First-principles data

Formula  Space group  Method  Result  expt.
ErAcNpO6  P-31c  r2SCAN shifted to the HSE06 gap  long-wavelength refractive index 1.97; high-frequency dielectric constant 3.87; refractive index at 589 nm 2.01; Δn(λ → ∞) 0.107; double refraction for 589 nm light 0.116; Vd 31  -
calciborite (CaB2O4)  -  r2SCAN shifted to the HSE06 gap  long-wavelength refractive index 1.64; high-frequency dielectric constant 2.69; refractive index at 589 nm 1.65; Δn(λ → ∞) 0.056; double refraction for 589 nm light 0.058; Vd 80  -
AgNb2O6  P2_1/c  r2SCAN shifted to the HSE06 gap  long-wavelength refractive index 2.74; high-frequency dielectric constant 7.53; refractive index at 589 nm 2.14; Δn(λ → ∞) 0.427; double refraction for 589 nm light 0.124; photon energy hν at the 1 per micron onset of direct absorption 1.94 eV  -
C8H6O2  P2_1/c  r2SCAN+rVV10 shifted to the HSE06 gap  long-wavelength refractive index 1.82; high-frequency dielectric constant 3.30; refractive index at 589 nm 1.87; Δn(λ → ∞) 0.405; double refraction for 589 nm light 0.462; Vd 19  -
Bi3O2(AsO4)2  P-1  r2SCAN shifted to the HSE06 gap  long-wavelength refractive index 2.14; high-frequency dielectric constant 4.59; refractive index at 589 nm 2.35; Δn(λ → ∞) 0.178; double refraction for 589 nm light 0.404; photon energy hν at the 1 per micron onset of direct absorption 2.20 eV  -
KNaAgSb  P2_1/m  r2SCAN+rVV10 shifted to the HSE06 gap  long-wavelength refractive index 2.91; high-frequency dielectric constant 8.50; refractive index at 589 nm 3.75; Δn(λ → ∞) 0.612; double refraction for 589 nm light 1.378; photon energy hν at the 1 per micron onset of direct absorption 1.68 eV  -
ordered Cs0.5Rb0.5SrBi  P4mm  r2SCAN shifted to the HSE06 gap + spin-orbit coupling  long-wavelength refractive index 2.63; high-frequency dielectric constant 6.92; refractive index at 589 nm 3.28; Δn(λ → ∞) 0.018; double refraction for 589 nm light 0.133; photon energy hν at the 1 per micron onset of direct absorption 1.33 eV  -
Co3(BO3)2  P2_12_12  r2SCAN+U shifted to the HSE06 gap  long-wavelength refractive index 1.85; high-frequency dielectric constant 3.42; refractive index at 589 nm 1.88; Δn(λ → ∞) 0.027; double refraction for 589 nm light 0.029; Vd 43  Co3(BO3)2 (Pnnm): refractive index 1.89 (at 589 nm, greatest principal value)
AgCd2PaO6  C2/m  r2SCAN shifted to the HSE06 gap  long-wavelength refractive index 2.24; high-frequency dielectric constant 5.00; refractive index at 589 nm 2.41; Δn(λ → ∞) 0.406; double refraction for 589 nm light 0.534; photon energy hν at the 1 per micron onset of direct absorption 2.73 eV  -
MnF4  C2/c  r2SCAN+U+rVV10 shifted to the HSE06 gap  long-wavelength refractive index 1.76; high-frequency dielectric constant 3.09; refractive index at 589 nm 1.80; Δn(λ → ∞) 0.100; double refraction for 589 nm light 0.105; Vd 25  -
LiTlNpSe3  Cmcm  r2SCAN+rVV10 shifted to the HSE06 gap  long-wavelength refractive index 2.63; high-frequency dielectric constant 6.91; refractive index at 589 nm 3.01; Δn(λ → ∞) 0.187; double refraction for 589 nm light 0.330; photon energy hν at the 1 per micron onset of direct absorption 2.08 eV  -
NaPr(SeO4)2  P-1  r2SCAN shifted to the HSE06 gap  long-wavelength refractive index 1.73; high-frequency dielectric constant 2.99; refractive index at 589 nm 1.75; Δn(λ → ∞) 0.057; double refraction for 589 nm light 0.059; Vd 53  -